According to PBEsol, a substitutional Mg impurity at the Pd site (Mg_Pd) in orthorhombic Pd₂B [Pnnm] (1 in 16) has a density of states within about 0.4 eV of the Fermi level of 0.250 states/eV per atom. According to r2SCAN, a (010)-oriented slab of Zn₃CdMgTe₅ (about 9 Å thick (on the ordered crystal's own axes), with O for the outermost Te) has an electron affinity of 3.93 eV. According to r2SCAN, the (1 0 0) surface of orthorhombic In₂Pd₅Ge [Pbam] (8.4 Å film) has a mean distance to the nearest neighbour of 2.562 Å, a distance between the film's outermost nuclei of 7.122 Å and a shortest distance between two atoms of 2.419 Å. According to PBEsol, tetragonal AlZn₄Pd₅ [P4/mmm] has a density of states within about 0.2 eV of the Fermi level of 0.305 states/eV per atom, an elastic constant C11 of 165.6 GPa, an elastic constant C12 of 189.6 GPa, an elastic constant C13 of 144.6 GPa, an elastic constant C33 of 219.8 GPa and an elastic constant C44 of 81.58 GPa. According to HISS, the (1 0 0) surface of tetragonal SnCs₂Br₄I₂ [I4/mmm] (4.0 Å film) (remark: doubtful: it includes the strain energy of another functional's geometry) has a surface energy of 0.08 J/m2. According to LDA, a neutral vacancy on the K sublattice (V_K) in tetragonal MgK₂Cl₂I₂ [I4/mmm] (35-atom cell) (remark: doubtful: the moment doesn't fit the electron count, so bands are partly filled on this k-mesh) has a calculated widest gap near the Fermi level of 3.359 eV and a calculated gap between filled and empty levels of 0.000 eV. According to PBEsol, the (0 0 1) surface of cubic Au₁₂Ge [Im3̄] (3.8 Å film) (remark: doubtful) has a density of states within about 0.2 eV of the Fermi level of 0.433 states/eV per atom. At the WC level, orthorhombic Hf₃P [Cmcm] shows a density of states within about 0.2 eV of the Fermi level of 0.640 states/eV per atom.